First-principles data

Crystal & Space group & System & Functional & Result \\
\hline
Cu$_6$InO$_8$Cl & Fm$\bar{3}$m & - & GGA-PBEsol & D(E) averaged from about 0.4 eV below to about 0.4 eV above E$_F$ 0.474 states/eV per atom \\
Zr5Ge2Sb & Fmmm & - & DFT-LDA & D(E) averaged from about 0.4 eV below to about 0.4 eV above E$_F$ 0.905 states/eV per atom \\
Pt$_3$Ag & I4/mmm & Zn-for-Ag substitution, 1/8 substitution & r2SCAN+SOC & D(E) averaged from about 0.4 eV below to about 0.4 eV above E$_F$ 0.947 states/eV per atom \\
VMoIr$_6$ & P$\bar{6}$m2 & - & GGA-PBEsol & D(E) averaged from about 0.4 eV below to about 0.4 eV above E$_F$ 0.537 states/eV per atom; Hill shear modulus 215.7 GPa; Young's modulus (Voigt–Reuss–Hill average) 540.6 GPa; C11 668.1 GPa; C12 205.9 GPa; C13 205.3 GPa \\
CoNi3B2 & Fmm2 & - & GGA-PBEsol & D(E) averaged from about 0.4 eV below to about 0.4 eV above E$_F$ 0.781 states/eV per atom; degree of spin polarisation around E$_F$ -14.93 %; highest spin moment of any atom 0.538 Bohr magnetons \\
Ba$_2$Sr$_3$Ca$_4$ & C2/m & neutral Sr vacancy (next to 3 Ba, 7 Ca and 2 Sr), supercell of 36 atoms & r2SCAN meta-GGA & D(E) averaged from about 0.4 eV below to about 0.4 eV above E$_F$ 1.321 states/eV per atom \\
FeB4 & Pnnm & P substituting for B (6-fold site), 6.25% P & GGA-PBEsol & D(E) averaged from about 0.4 eV below to about 0.4 eV above E$_F$ 0.432 states/eV per atom \\
Ti$_5$Cu$_3$ & P4/mmm & Mg-for-Ti substitution (site 2 of 3), 1/20 substitution & HSE06 hybrid DFT & D(E) averaged from about 0.4 eV below to about 0.4 eV above E$_F$ 0.638 states/eV per atom \\
Ti$_2$GeWC$_4$ & Cm & - & HSE06 hybrid DFT & D(E) averaged from about 0.4 eV below to about 0.4 eV above E$_F$ 0.251 states/eV per atom \\
orthorhombic Cu2GeSe3 & Imm2 & V substituting for Cu, 1 in 10 & r2SCAN meta-GGA & D(E) averaged from about 0.4 eV below to about 0.4 eV above E$_F$ 0.176 states/eV per atom; degree of spin polarisation around E$_F$ 12.57 %; total spin moment per cell 2.105 Bohr magnetons; highest spin moment of any atom 2.094 Bohr magnetons \\
Sr$_2$Rh$_4$CuSb$_3$ & C222 & Pt-for-Rh substitution (site 1 of 3), 1/12 substitution & HISS & D(E) averaged from about 0.4 eV below to about 0.4 eV above E$_F$ 0.427 states/eV per atom \\
TiNiSnS$_3$ & - & As-for-Sn substitution in a sheet, 1/6 substitution & GGA-PBEsol & D(E) averaged from about 0.4 eV below to about 0.4 eV above E$_F$ 0.427 states/eV per atom \\
CoIrF6 (cobalt iridium fluoride) & #148 & Fe_Co, 1-in-4 replacement & HSE06 hybrid DFT & D(E) averaged from about 0.4 eV below to about 0.4 eV above E$_F$ 0.132 states/eV per atom; degree of spin polarisation around E$_F$ -100 %; total spin moment per cell 17 Bohr magnetons; highest spin moment of any atom 4.253 Bohr magnetons \\
ZnPbAsSb & I2$_1$2$_1$2$_1$ & - & r2SCAN meta-GGA & D(E) averaged from about 0.4 eV below to about 0.4 eV above E$_F$ 0.138 states/eV per atom \\
Cu$_3$AsSe$_4$ & I$\bar{4}$2m & - & optB88-vdW & D(E) averaged from about 0.4 eV below to about 0.4 eV above E$_F$ 0.395 states/eV per atom \\
VCo$_2$Si$_3$ & R3m & Ir-for-Co substitution (next to 5 Si and 3 V), 1/8 substitution & r2SCAN+rVV10 & D(E) averaged from about 0.4 eV below to about 0.4 eV above E$_F$ 0.466 states/eV per atom \\